Computed values

SrCaYAgSe<sub>4</sub> (space group P2/m), biaxially strained by +1.6% in the (001) plane; rSCAN; calculated electronic band gap: 1.3 eV